We ran HSE06 on r2SCAN+rVV10 geometries on antipolar Pbca ZrO$_{2}$ co-doped with 3.12% Gd and 3.12% Ga on the cation sublattice and charge-compensated by 1.56% vacancies on the O sublattice (stress-free, one quasi-random Zr30GdGaO63 cell) (remark: not checked against measurements; 4f levels left out) and found that its highest occupied electronic level measured from that of the polar Pca2_1 structure, with energies lined up at the anions is -0.17 eV and its conduction band edge relative to that of the polar Pca21 phase, with levels aligned at the anions is 0.04 eV. When tetragonal (P42/nmc) ZrO2 with Gd on 6.25% of the cation sites and compensating vacancies on 1.56% of the O sites (stress-free, one quasi-random Zr30Gd2O63 cell) is calculated with HSE06 on r2SCAN+rVV10 geometries (remark: not checked against measurements; 4f levels left out), the highest occupied electronic level measured from that of the polar Pca2_1 structure, with energies lined up at the anions is -0.14 eV and the conduction band edge relative to that of the polar Pca21 phase, with levels aligned at the anions is 0.46 eV. When tetragonal (P42/nmc) ZrO$_{2}$ co-doped with 3.12 at.% Lu and 3.12 at.% Ta (cation basis) (stress-free, one quasi-random Zr30LuTaO64 cell) is calculated with HSE06 on r2SCAN+rVV10 geometries (remark: not checked against measurements), the highest occupied electronic level measured from that of the polar Pca2_1 structure, with energies lined up at the anions is -0.17 eV and the conduction band edge relative to that of the polar Pca21 phase, with levels aligned at the anions is 0.13 eV. When (Gd, Ta) co-doped monoclinic Hf$_{0.5}$Zr$_{0.5}$O$_{2}$ (P21/c) with 6.25% Gd and 6.25% Ta on the cation sites (stress-free, one quasi-random Hf14Zr14Gd2Ta2O64 cell) is calculated with HSE06 on r2SCAN+rVV10 geometries (remark: not checked against measurements; 4f levels left out), the highest occupied electronic level measured from that of the polar Pca2_1 structure, with energies lined up at the anions is 0.01 eV and the conduction band edge relative to that of the polar Pca21 phase, with levels aligned at the anions is -0.17 eV. When centrosymmetric orthorhombic (Pbcn) HfO$_{2}$ with Ti dopants on 12.5% of the metal sites (stress-free, one quasi-random Hf28Ti4O64 cell) is calculated with HSE06 on r2SCAN+rVV10 geometries (remark: not checked against measurements), the highest occupied electronic level measured from that of the polar Pca2_1 structure, with energies lined up at the anions is -0.37 eV and the conduction band edge relative to that of the polar Pca21 phase, with levels aligned at the anions is 0.08 eV. We ran HSE06 on r2SCAN+rVV10 geometries on Sc-doped monoclinic ZrO$_{2}$ (P21/c) with Sc on 18.8% of cation sites and charge-compensating vacancies on 4.69% of O sites (stress-free, one quasi-random Zr26Sc6O61 cell) (remark: not checked against measurements; a more distorted form of the stress-free polar phase is lower) and found that its highest occupied electronic level measured from that of the polar Pca2_1 structure, with energies lined up at the anions is -0.07 eV and its conduction band edge relative to that of the polar Pca21 phase, with levels aligned at the anions is 0.21 eV. When monoclinic (P21/c) Hf0.5Zr0.5O2 with N on 3.12% of the anion sites and compensating vacancies on 1.56% of the O sites (stress-free, one quasi-random Hf16Zr16O61N2 cell) is calculated with HSE06 on r2SCAN+rVV10 geometries (remark: not checked against measurements), the highest occupied electronic level measured from that of the polar Pca2_1 structure, with energies lined up at the anions is -0.11 eV and the conduction band edge relative to that of the polar Pca21 phase, with levels aligned at the anions is 0.24 eV. When (Al, Ta) co-doped monoclinic Hf$_{0.5}$Zr$_{0.5}$O$_{2}$ (P21/c) with 12.5% Al and 12.5% Ta on the cation sites (stress-free, one quasi-random Hf12Zr12Al4Ta4O64 cell) is calculated with HSE06 on r2SCAN+rVV10 geometries (remark: not checked against measurements), the highest occupied electronic level measured from that of the polar Pca2_1 structure, with energies lined up at the anions is 0.01 eV and the conduction band edge relative to that of the polar Pca21 phase, with levels aligned at the anions is -0.25 eV. We ran HSE06 on r2SCAN+rVV10 geometries on tetragonal (P42/nmc) ZrO$_{2}$ co-doped with 12.5 at.% Gd and 12.5 at.% Nb (cation basis) (stress-free, one quasi-random Zr24Gd4Nb4O64 cell) (remark: not checked against measurements; 4f levels left out) and found that its highest occupied electronic level measured from that of the polar Pca2_1 structure, with energies lined up at the anions is -0.11 eV and its conduction band edge relative to that of the polar Pca21 phase, with levels aligned at the anions is 0.13 eV. We ran HSE06 on r2SCAN+rVV10 geometries on tetragonal (P42/nmc) Hf0.5Zr0.5O2 with Ga on 6.25% of the cation sites, Sc on 6.25% of the cation sites and compensating vacancies on 3.12% of the O sites (stress-free, one quasi-random Hf14Zr14Ga2Sc2O62 cell) (remark: not checked against measurements; a more distorted form of the stress-free polar phase is lower) and found that its highest occupied electronic level measured from that of the polar Pca2_1 structure, with energies lined up at the anions is -0.06 eV and its conduction band edge relative to that of the polar Pca21 phase, with levels aligned at the anions is 0.28 eV. We ran HSE06 on r2SCAN+rVV10 geometries on P42/nmc-phase ZrO$_{2}$ with 6.25% La and 3.12% Ti cation substitution, compensated by vacancies on 1.56% of the O sites (stress-free, one quasi-random Zr29La2TiO63 cell) (remark: not checked against measurements) and found that its highest occupied electronic level measured from that of the polar Pca2_1 structure, with energies lined up at the anions is -0.10 eV and its conduction band edge relative to that of the polar Pca21 phase, with levels aligned at the anions is 0.54 eV. We ran HSE06 on r2SCAN+rVV10 geometries on HfO$_{2}$ in the monoclinic P21/c phase with Zr on 75% of cation sites, the dopants occupying adjacent cation planes in turn, planes perpendicular to the polar-phase b axis (stress-free, Zr24Hf8O64 cell) (remark: not checked against measurements) and found that its highest occupied electronic level measured from that of the polar Pca2_1 structure, with energies lined up at the anions is 0.01 eV and its conduction band edge relative to that of the polar Pca21 phase, with levels aligned at the anions is -0.31 eV. We ran HSE06 on r2SCAN+rVV10 geometries on a Pbcn-phase HfO$_{2}$ supercell with substitutional doping of 3.12 Y per 100 cations and 1.56 F per 100 anions (stress-free, one quasi-random Hf31YO63F cell) (remark: not checked against measurements) and found that its highest occupied electronic level measured from that of the polar Pca2_1 structure, with energies lined up at the anions is -0.38 eV and its conduction band edge relative to that of the polar Pca21 phase, with levels aligned at the anions is 0.05 eV. We ran HSE06 on r2SCAN+rVV10 geometries on Ta-doped antipolar o-HfO$_{2}$ (Pbca) with 12.5% Ta and 3.12% compensating vacancies, both as fractions of the cation sites (stress-free, one quasi-random Hf27Ta4O64 cell) (remark: not checked against measurements) and found that its highest occupied electronic level measured from that of the polar Pca2_1 structure, with energies lined up at the anions is -0.02 eV and its conduction band edge relative to that of the polar Pca21 phase, with levels aligned at the anions is -0.11 eV. We ran HSE06 on r2SCAN+rVV10 geometries on monoclinic (P21/c) ZrO2 with Gd on 3.12% of the cation sites and F on 1.56% of the anion sites (stress-free, one quasi-random Zr31GdO63F cell) (remark: not checked against measurements; 4f levels left out) and found that its highest occupied electronic level measured from that of the polar Pca2_1 structure, with energies lined up at the anions is -0.01 eV and its conduction band edge relative to that of the polar Pca21 phase, with levels aligned at the anions is -0.28 eV. We ran HSE06 on r2SCAN+rVV10 geometries on tetragonal (P42/nmc) Hf0.5Zr0.5O2 with Mn on 9.38% of the cation sites and compensating vacancies on 4.69% of the O sites (stress-free, one quasi-random Zr15Hf14Mn3O61 cell) (remark: not checked against measurements; the tetragonal cell is distorted, and is tetragonal only on average; an electronic state is unsure) and found that its highest occupied electronic level measured from that of the polar Pca2_1 structure, with energies lined up at the anions is -0.34 eV and its conduction band edge relative to that of the polar Pca21 phase, with levels aligned at the anions is 0.23 eV. We ran HSE06 on r2SCAN+rVV10 geometries on tetragonal HfO$_{2}$:Ce (P42/nmc, Ce at 37.5% of cations) (stress-free, one quasi-random Hf20Ce12O64 cell) (remark: not checked against measurements; the polar phase is strongly distorted; the tetragonal cell is distorted, and is tetragonal only on average) and found that its highest occupied electronic level measured from that of the polar Pca2_1 structure, with energies lined up at the anions is -0.06 eV and its conduction band edge relative to that of the polar Pca21 phase, with levels aligned at the anions is -0.04 eV. When antipolar orthorhombic ZrO$_{2}$ (space group Pbca) in which aluminum substitutes for 3.12% of the cations and fluorine for 1.56% of the anions (stress-free, one quasi-random Zr31AlO63F cell) is calculated with HSE06 on r2SCAN+rVV10 geometries (remark: not checked against measurements), the highest occupied electronic level measured from that of the polar Pca2_1 structure, with energies lined up at the anions is -0.07 eV and the conduction band edge relative to that of the polar Pca21 phase, with levels aligned at the anions is -0.23 eV. We ran HSE06 on r2SCAN+rVV10 geometries on antipolar orthorhombic ZrO$_{2}$ (space group Pbca) in which yttrium substitutes for 12.5% of the cations and fluorine for 6.25% of the anions (stress-free, one quasi-random Zr28Y4O60F4 cell) (remark: not checked against measurements) and found that its highest occupied electronic level measured from that of the polar Pca2_1 structure, with energies lined up at the anions is -0.07 eV and its conduction band edge relative to that of the polar Pca21 phase, with levels aligned at the anions is -0.14 eV. When tetragonal (P42/nmc) ZrO$_{2}$ co-doped with 6.25 at.% Ga and 6.25 at.% Ta (cation basis) (stress-free, one quasi-random Zr28Ga2Ta2O64 cell) is calculated with HSE06 on r2SCAN+rVV10 geometries (remark: not checked against measurements), the highest occupied electronic level measured from that of the polar Pca2_1 structure, with energies lined up at the anions is -0.07 eV and the conduction band edge relative to that of the polar Pca21 phase, with levels aligned at the anions is 0.04 eV. When tetragonal (P42/nmc) ZrO2 with Gd on 3.12% of the cation sites and Ta on 3.12% of the cation sites (stress-free, one quasi-random Zr30GdTaO64 cell) is calculated with HSE06 on r2SCAN+rVV10 geometries (remark: not checked against measurements; 4f levels left out), the highest occupied electronic level measured from that of the polar Pca2_1 structure, with energies lined up at the anions is -0.18 eV and the conduction band edge relative to that of the polar Pca21 phase, with levels aligned at the anions is 0.14 eV. We ran HSE06 on r2SCAN+rVV10 geometries on Ni-doped monoclinic HfO$_{2}$ (P21/c) with Ni on 3.12% of cation sites and charge-compensating vacancies on 1.56% of O sites (stress-free, one quasi-random Hf31NiO63 cell) (remark: not checked against measurements) and found that its highest occupied electronic level measured from that of the polar Pca2_1 structure, with energies lined up at the anions is -0.14 eV and its conduction band edge relative to that of the polar Pca21 phase, with levels aligned at the anions is -0.08 eV. We ran HSE06 on r2SCAN+rVV10 geometries on a Pbcn-phase HfO$_{2}$ supercell with substitutional doping of 12.5 Al per 100 cations and 6.25 F per 100 anions (stress-free, one quasi-random Hf28Al4O60F4 cell) (remark: not checked against measurements; a more distorted form of the stress-free polar phase is lower) and found that its highest occupied electronic level measured from that of the polar Pca2_1 structure, with energies lined up at the anions is -0.26 eV and its conduction band edge relative to that of the polar Pca21 phase, with levels aligned at the anions is 0.05 eV. We ran HSE06 on r2SCAN+rVV10 geometries on monoclinic (P21/c) ZrO2 with La on 12.5% of the cation sites, Ce on 6.25% of the cation sites and compensating vacancies on 3.12% of the O sites (stress-free, one quasi-random Zr26La4Ce2O62 cell) (remark: not checked against measurements; the polar phase is strongly distorted) and found that its highest occupied electronic level measured from that of the polar Pca2_1 structure, with energies lined up at the anions is -0.10 eV and its conduction band edge relative to that of the polar Pca21 phase, with levels aligned at the anions is 0.24 eV. We ran HSE06 on r2SCAN+rVV10 geometries on monoclinic (P21/c) ZrO2 with Y on 12.5% of the cation sites, Ce on 6.25% of the cation sites and compensating vacancies on 3.12% of the O sites (stress-free, one quasi-random Zr26Y4Ce2O62 cell) (remark: not checked against measurements; the polar phase is strongly distorted) and found that its highest occupied electronic level measured from that of the polar Pca2_1 structure, with energies lined up at the anions is -0.09 eV and its conduction band edge relative to that of the polar Pca21 phase, with levels aligned at the anions is 0.11 eV. We ran HSE06 on r2SCAN+rVV10 geometries on tetragonal (P42/nmc) Hf$_{0.5}$Zr$_{0.5}$O$_{2}$ co-doped with 12.5 at.% In and 12.5 at.% Ta (cation basis) (stress-free, one quasi-random Hf12Zr12In4Ta4O64 cell) (remark: not checked against measurements) and found that its highest occupied electronic level measured from that of the polar Pca2_1 structure, with energies lined up at the anions is -0.10 eV and its conduction band edge relative to that of the polar Pca21 phase, with levels aligned at the anions is 0.02 eV. When cation–anion co-doped tetragonal ZrO$_{2}$ (P42/nmc) with La on 3.12% of cation sites and F on 1.56% of anion sites (stress-free, one quasi-random Zr31LaO63F cell) is calculated with HSE06 on r2SCAN+rVV10 geometries (remark: not checked against measurements), the highest occupied electronic level measured from that of the polar Pca2_1 structure, with energies lined up at the anions is -0.12 eV and the conduction band edge relative to that of the polar Pca21 phase, with levels aligned at the anions is 0.00 eV. When tetragonal (P42/nmc) Hf0.5Zr0.5O2 with Te on 12.5% of the cation sites (stress-free, one quasi-random Hf14Zr14Te4O64 cell) is calculated with HSE06 on r2SCAN+rVV10 geometries (remark: not checked against measurements; the tetragonal cell is distorted, and is tetragonal only on average), the highest occupied electronic level measured from that of the polar Pca2_1 structure, with energies lined up at the anions is -0.33 eV and the conduction band edge relative to that of the polar Pca21 phase, with levels aligned at the anions is -0.20 eV. When t-phase Hf$_{0.5}$Zr$_{0.5}$O$_{2}$ (P42/nmc) with 6.25% Ni (cation-site basis) and 3.12% compensating O vacancies (O-site basis) (stress-free, one quasi-random Hf15Zr15Ni2O62 cell) is calculated with HSE06 on r2SCAN+rVV10 geometries (remark: not checked against measurements), the highest occupied electronic level measured from that of the polar Pca2_1 structure, with energies lined up at the anions is 0.01 eV and the conduction band edge relative to that of the polar Pca21 phase, with levels aligned at the anions is 0.43 eV. When tetragonal (P42/nmc) ZrO$_{2}$ co-doped with 3.12 at.% Y and 3.12 at.% Ta (cation basis) (stress-free, one quasi-random Zr30YTaO64 cell) is calculated with HSE06 on r2SCAN+rVV10 geometries (remark: not checked against measurements), the highest occupied electronic level measured from that of the polar Pca2_1 structure, with energies lined up at the anions is -0.19 eV and the conduction band edge relative to that of the polar Pca21 phase, with levels aligned at the anions is 0.13 eV. We ran HSE06 on r2SCAN+rVV10 geometries on antipolar orthorhombic (Pbca) ZrO2 with Sm on 6.25% of the cation sites and compensating vacancies on 1.56% of the O sites (stress-free, one quasi-random Zr30Sm2O63 cell) (remark: not checked against measurements; 4f levels left out) and found that its highest occupied electronic level measured from that of the polar Pca2_1 structure, with energies lined up at the anions is -0.09 eV and its conduction band edge relative to that of the polar Pca21 phase, with levels aligned at the anions is 0.03 eV. We ran HSE06 on r2SCAN+rVV10 geometries on t-phase ZrO$_{2}$ (P42/nmc) with 3.12% Mn (cation-site basis) and 1.56% compensating O vacancies (O-site basis) (stress-free, one quasi-random Zr31MnO63 cell) (remark: not checked against measurements) and found that its highest occupied electronic level measured from that of the polar Pca2_1 structure, with energies lined up at the anions is -0.26 eV and its conduction band edge relative to that of the polar Pca21 phase, with levels aligned at the anions is 0.39 eV.